Calculated properties

monoclinic ordered Zn$_{0.5}$Hg$_{0.5}$Se (Cm, no. 8) / HSE06 (remark: doubtful: it includes the strain energy of another functional's geometry) / mixing energy relative to ZnSe and HgSe in the P63mc structure 19.31 meV atom⁻¹
monoclinic ordered Zn$_{0.75}$Hg$_{0.25}$Se (Cm, no. 8) / AM05+U (remark: doubtful: it includes the strain energy of another functional's geometry) / mixing energy relative to ZnSe and HgSe in the P63mc structure 22.46 meV atom⁻¹